DFT results

1. tetragonal B2 Co2 U1(112) slab [I4/mmm], NSP calculation: DFT-PBEsol workfunction 3.79 eV